First-principles data

According to r2SCAN, the (10-10) surface of CaIn2 (P63/mmc) (ending in half a plane of Ca over In) has a change in distance of the outermost Ca atoms from the slab midplane on relaxation of -0.42 Å.
At the r²SCAN with HSE06 band edges level, V<sub>N</sub> in KC<sub>3</sub>O<sub>4</sub>N<sub>3</sub> (No. 12) (Wyckoff position 8j (0.11, 0.26, 0.79)) shows a ZPL position for hole capture by a center of charge -1 of 1.26 eV, a Franck–Condon relaxation energy on hole trapping by the -1 charge state of 0.45 eV, a ⟨ħω⟩ (h⁺ capture, initial q = -1) of 94 meV, a classical activation barrier to radiationless hole capture at a centre of charge -1 of 0.36 eV, a photoluminescence peak energy for radiative recombination of a valence-band hole with the defect in charge state -1 of 0.81 eV and an emission FWHM at 300 K for hole capture in charge state -1 of 0.50 eV.